{"formula": "antiparallel bilayer of CdI2-type ZnBr2 on HfSe2 sliding from AbC AcB to AbC BaC stacking", "case": "stacking sequence read from the bottom up, capital letters denote anions, lattice-matched by strain", "xc": "HSE06-D3(BJ) on r²SCAN+rVV10 geometries", "remark": "not checked against measurements", "change in the electrostatic potential step (vacuum above minus below) [mV]": -40.5, "switchable 2D polarization (half the magnitude of the change in the vertical dipole per area) [pC/m]": 0.179}